First-principles data

r²SCAN run on CoIr2Zn (P-6m2, No. 187) finished: density ρ = 15.83 g/cm³, decomposition energy (negative if stable) = 13 meV per atom, cohesive energy per atom = 5.22 eV atom⁻¹, density of states at the Fermi level = 0.40 per eV per atom
r²SCAN run on LuHf2IrGeAs (Pmmn, No. 59) finished: density ρ = 12.19 g/cm³, decomposition energy (negative if stable) = 36 meV per atom, cohesive energy per atom = 6.29 eV atom⁻¹, density of states at the Fermi level = 0.29 per eV per atom
r²SCAN run on MgBeTe2 (Pna21) finished: density ρ = 4.31 g/cm³, decomposition energy (negative if stable) = 37 meV per atom, cohesive energy per atom = 3.24 eV atom⁻¹
r²SCAN run on Y5Ni9Ga3 (P3m1, No. 156) finished: density ρ = 7.09 g/cm³, decomposition energy (negative if stable) = 101 meV per atom, cohesive energy per atom = 4.59 eV atom⁻¹, density of states at the Fermi level = 0.52 per eV per atom
r²SCAN run on Pt3Cu2Au3B (P-62m, No. 189) finished: density ρ = 17.01 g/cm³, decomposition energy (negative if stable) = 63 meV per atom, cohesive energy per atom = 4.68 eV atom⁻¹, density of states at the Fermi level = 0.28 per eV per atom
r²SCAN run on EuHf6WO16 (P1, No. 1) finished: density ρ = 9.52 g/cm³, decomposition energy (negative if stable) = 69 meV per atom, cohesive energy per atom = 7.41 eV atom⁻¹
LDA run on Sc8WN10 (C2/m) finished: density ρ = 5.38 g/cm³, decomposition energy (negative if stable) = 57 meV per atom, density of states at the Fermi level = 0.01 per eV per atom
r²SCAN run on TiNi7Hg3 (P-3) finished: density ρ = 11.40 g/cm³, decomposition energy (negative if stable) = 175 meV per atom, cohesive energy per atom = 3.51 eV atom⁻¹, density of states at the Fermi level = 0.80 per eV per atom
PBEsol run on ScZr3Si4Te4 (P4mm, No. 99) finished: density ρ = 6.40 g/cm³, decomposition energy (negative if stable) = 33 meV per atom, density of states at the Fermi level = 0.36 per eV per atom
r2SCAN+rVV10 run on SnGe9 (I-4m2, No. 119) finished: density ρ = 5.41 g/cm³, decomposition energy (negative if stable) = 25 meV per atom, cohesive energy per atom = 3.98 eV atom⁻¹
r²SCAN run on CdZn3In2Al2As4S4 (Cmm2, No. 35) finished: density ρ = 4.57 g/cm³, decomposition energy (negative if stable) = 44 meV per atom, cohesive energy per atom = 3.24 eV atom⁻¹
r2SCAN+rVV10 run on wurtzite-derived zinc antimony nitride finished: density ρ = 6.37 g/cm³, decomposition energy (negative if stable) = 30 meV per atom, cohesive energy per atom = 3.45 eV atom⁻¹